Computed values

## C15 ZrZn2 (Fd-3m, No. 227), at a pressure of 2.5 GPa
MACE-MPA-0 (machine-learned potential) results
lowest optical phonon at the zone centre (negative if imaginary): 101.2 cm⁻¹

## ordered Hf0.5Zr0.5C (P4/mmm, No. 123), -3.6% uniaxial deformation along [001], cell otherwise fixed
DFT-PBEsol results
lowest optical phonon at the zone centre (negative if imaginary): 201.6 cm⁻¹

## D022 NbAl3
DFT-PBEsol results
lowest optical phonon at the zone centre (negative if imaginary): 173.8 cm⁻¹

## ordered In0.5Ga0.5N (P3m1, No. 156), -1.5% axial strain in the [11-20] direction
MACE-MPA-0 (machine-learned potential) results
lowest optical phonon at the zone centre (negative if imaginary): 99.88 cm⁻¹

## rhombohedral KO3I
DFT-PBEsol results
lowest optical phonon at the zone centre (negative if imaginary): 89.89 cm⁻¹
mean electronic relative permittivity: 4.160
long-wavelength refractive index (mean over directions): 2.039
birefringence (extraordinary less ordinary index): -0.169
experiment: KO3I (triclinic, P1): refractive index = 1.828 (single crystal, at 500 nm, middle principal value)

## BaZnF4 (Cmc21)
DFT (r2SCAN) results
lowest optical phonon at the zone centre (negative if imaginary): 53.17 cm⁻¹
mean electronic relative permittivity: 2.408
long-wavelength refractive index (mean over directions): 1.552
experiment: refractive index = 1.49 (at 1060 nm, least principal value)

## InAs (P63/mmc, No. 194)
BLYP results
lowest optical phonon at the zone centre (negative if imaginary): 55.32 cm⁻¹

## 4H-ZnS (P63mc, No. 186), -0.75% (0001) biaxial strain
DFT-PBEsol results
lowest optical phonon at the zone centre (negative if imaginary): 47.30 cm⁻¹
mean electronic relative permittivity: 6.033
long-wavelength refractive index (mean over directions): 2.456
birefringence (extraordinary less ordinary index): 0.025
experiment: unstrained ZnS (sphalerite, F-43m): refractive index = 2.37 (at 589 nm, mineral); unstrained ZnS (wurtzite, P63mc): size of the birefringence = 0.02; unstrained ZnS (zinc blende, F-43m): electronic permittivity = 5.1